At the HSE06 level, NiCoZrHf(110) surface (space group Amm2) (t_film = 6.3 Å) shows a density of states N(E) averaged over approximately EF ± 0.2 eV of 0.601 states/eV per atom. At the HSE06 level, Cu5Ni(10-10) surface (space group P-3m1) (t_film = 6.5 Å) shows a density of states N(E) averaged over approximately EF ± 0.2 eV of 0.236 states/eV per atom, a spin polarisation near the Fermi level of -8.94 % and a largest on-site spin moment of 0.898 Bohr magnetons. At the HSE06 level, the (11-20) surface of TiAuAl (space group P-6m2) (6.5 Å film) shows a density of states N(E) averaged over approximately EF ± 0.2 eV of 0.592 states/eV per atom. At the PBEsol level, AlV3 (space group Cmmm) shows a density of states N(E) averaged over approximately EF ± 0.2 eV of 1.175 states/eV per atom and a mean magnitude of the group velocity on the Fermi surface of 2.820 10⁵ m/s. At the r2SCAN+D3(BJ) level, Al3Y2Si2 (space group C2/m) shows a density of states N(E) averaged over approximately EF ± 0.2 eV of 0.276 states/eV per atom. According to mBEEF, the (100) surface of LaRhNP (space group P4/nmm) (5.8 Å film) has a density of states N(E) averaged over approximately EF ± 0.2 eV of 0.516 states/eV per atom. At the PBEsol level, Ga6NiLa2(110) surface (space group Fm-3m) (t_film = 12.5 Å) shows a density of states N(E) averaged over approximately EF ± 0.2 eV of 0.513 states/eV per atom. According to AM05, Zn3Zr2Hf(110) surface (space group P4/mmm) (t_film = 9.3 Å) has a density of states N(E) averaged over approximately EF ± 0.2 eV of 0.954 states/eV per atom. At the LDA level, AlAg2(010) surface (space group P2_1/m) (t_film = 10.4 Å) (remark: doubtful) shows a density of states N(E) averaged over approximately EF ± 0.2 eV of 0.268 states/eV per atom. According to LDA, a 2D sheet of CuSn3O4 (space group Amm2) (thickness 1 layer) has a density of states N(E) averaged over approximately EF ± 0.2 eV of 0.108 states/eV per atom. At the BLYP level, Rh6Ti2B(111) surface (space group Fm-3m) (t_film = 4.5 Å) shows a density of states N(E) averaged over approximately EF ± 0.2 eV of 1.403 states/eV per atom. According to HSE06, the (10-11) surface of Sb3Te2 (space group R-3m) (10.9 Å film) has a density of states N(E) averaged over approximately EF ± 0.2 eV of 0.198 states/eV per atom.